crystal	symmetry	method	result
GaCuPtHf	F-43m	r²SCAN	abs. cross section per particle volume (small sphere in water, 400–700 nm) 14 μm²/μm³; abs. cross section per particle volume (small sphere in water, 700–1350 nm) 2.2 μm²/μm³
In₃Zr₂	Fdd2	r²SCAN	imaginary part of the interband dielectric function at 0.5 eV 43; imaginary part of the interband dielectric function at 0.75 eV 30; imaginary part of the interband dielectric function at 1 eV 27; imaginary part of the interband dielectric function at 1.25 eV 25; imaginary part of the interband dielectric function at 1.5 eV 25; imaginary part of the interband dielectric function at 2 eV 20
AuHf₄PN₂	P-6m2	r²SCAN	volume 15.2 Å³ per atom
SnSi7N10	Pc	r²SCAN	formation enthalpy -1.06 eV per atom
Pt₃YSb	I4mm	r²SCAN	DOS at EF with SOC 0.39 per eV per atom
KF₂	C2	r²SCAN	effective DOS Nv (T = 300 K) 1.2e+21 cm⁻³; energy separation to the next valence band of the same spin 0.01 eV; splitting between the highest spin-up and highest spin-down valence states 0.09 eV
Cs3Y2(NH2)9	R-3c	r²SCAN	bandgap pressure coefficient αP 255 meV/GPa; theoretical bandgap volume deformation potential αV -4.53 eV; theoretical logarithmic volume derivative of the minimum direct bandgap -4.53 eV; B 17.7 GPa
SrSnP₂O₈	C2/c	r²SCAN	hole mass 25° off the ab-plane normal 1.5 m0; hole effective mass along b 2.3 m0; hole effective mass mh* at 25° from [100] 6.8 m0
Fe3Pt	Pmmm	r²SCAN	Fe 3d PDOS at EF (states/eV/Fe atom) 0.50; Pt 5d PDOS at EF (states/eV/Pt atom) 0.25
AuMg₄Ca	Pmma	r²SCAN	average Bader volume per Ca atom 17.4 Å^3; average Bader volume per Mg atom 17.6 Å^3; average Bader volume per Au atom 56.9 Å^3
ScSbO4	I41md	r²SCAN	E_hull 23 meV/atom; cohesive energy per atom 5.52 eV per atom; ρ 5.39 g cm⁻³; DFT+SOC formation energy -2.526 eV per atom
NpSe₂BrCl	P-1	r2SCAN+rVV10	magnitude of the Np spin magnetic moment with spin-orbit coupling 2.97 Bohr magnetons